C₂Nb₂V, thin (001)-oriented layer, film thickness ~11 Å, plane indexed on the ordered lattice
functional: HSE06
work function: 3.04 eV

CaRhSn₂, thin (001)-oriented layer, ~15 Å thick
functional: HSE06
work function: 4.07 eV

La₂Sc₃ [#166], (112̄0) surface plane, d_slab = 3.4 Å
functional: HSE06
work function: 2.71 eV

CuNb₂Zn₃ [#194], (101̄0) surface plane, d_slab = 13.0 Å
functional: HSE06
work function: 3.77 eV

Ag₈Ge, thin (100)-oriented layer, ~9 Å thick, outermost Ag replaced by Zn
functional: r2SCAN
remark: doubtful
work function: 4.06 eV

CrW₂ [#63], (001) surface plane, d_slab = 8.7 Å
functional: MS-PBEl
work function: 4.75 eV

C₂N₂Ti₃V [#8], (010) surface plane, d_slab = 4.5 Å
functional: HISS
work function: 3.74 eV

Ir₄NiRu₄ [#139], (100) surface plane, d_slab = 8.0 Å
functional: HSE06
work function: 4.49 eV

CuNpOP [#129], (100) surface plane, d_slab = 5.6 Å
functional: optPBE-vdW
work function: 4.09 eV

AuBaPd₂ [#166], (101̄0) surface plane, d_slab = 6.7 Å
functional: optB88-vdW
work function: 3.57 eV

In₂Se, thin (001)-oriented layer, ~9 Å thick, outermost In replaced by Li
functional: WC
work function: 2.43 eV

Ba3Au3Ag2 [Cmcm], (010) surface, 11.6 Å film
functional: HSE03
work function: 2.17 eV

AuBaMg₂ [#63], (001) surface plane, d_slab = 16.8 Å
functional: r2SCAN
work function: 3.20 eV

Al₂C₃Th₂ [#58], (010) surface plane, d_slab = 17.3 Å
functional: r2SCAN
work function: 2.98 eV

Al₂NbRh, thin (110)-oriented layer, film thickness ~8 Å, plane indexed on the ordered lattice
functional: r2SCAN
work function: 4.41 eV

PdV [#123], (110) surface plane, d_slab = 7.5 Å
functional: r2SCAN
remark: doubtful
work function: 4.27 eV

Ti3Ni3GeSi2, (10-10) film, about 10 Å thick (on the ordered crystal's own axes), with Pb for the outermost Si
functional: vdW-DF3-opt1
work function: 4.02 eV

BiSc₅Se₄ [#71], (100) surface plane, d_slab = 7.8 Å
functional: HSEsol
work function: 3.39 eV

Al₃Pt₂Rh [#123], (110) surface plane, d_slab = 10.3 Å
functional: optB88-vdW
work function: 4.81 eV

Ge₆TaZr₂ [#21], (001) surface plane, d_slab = 20.8 Å
functional: HSE06
work function: 3.68 eV

Ca₂In₂NSr₂ [#141], (110) surface plane, d_slab = 7.3 Å
functional: PBEsol
work function: 2.57 eV

SrCa2Al [P4/mmm], (110) surface, 10.7 Å film
functional: PBEsol
work function: 2.79 eV

Mo₃Nb₂S₇Se₃, neutral S vacancy defect (site 6 of 7) in a sheet, 30 atoms per supercell
functional: LDA
remark: doubtful
work function: 6.02 eV

InMgSc₂ [#47], (110) surface plane, d_slab = 5.2 Å
functional: PBEsol
work function: 3.78 eV

Al₄NiPt₂ [#166], (101̄0) surface plane, d_slab = 6.0 Å
functional: LDA
work function: 4.51 eV

YScO2 [R-3m], (11-20) surface, 10.6 Å film
functional: HSE06
work function: 2.35 eV

InSe₄Y₅ [#87], (100) surface plane, d_slab = 9.2 Å
functional: r2SCAN
work function: 2.97 eV

FeLaSi₂ [#63], (100) surface plane, d_slab = 10.3 Å
functional: r²SCAN+rVV10
work function: 3.73 eV

NiPTi₂ [#11], (100) surface plane, d_slab = 9.1 Å
functional: N12
work function: 3.91 eV

CoNiZnZr [#216], (110) surface plane, d_slab = 6.3 Å
functional: PBEsol
work function: 4.21 eV

CuAu-type IrNb, (101) surface plane, d_slab = 4.6 Å
functional: r²SCAN+SOC
remark: doubtful: the cells may differ in a second way, such as a distortion that only some of them made, so their differences needn't come from the stated change
work function: 4.31 eV

Ir2Co [C2/m], (001) surface, 12.0 Å film
functional: r²SCAN+rVV10
work function: 5.30 eV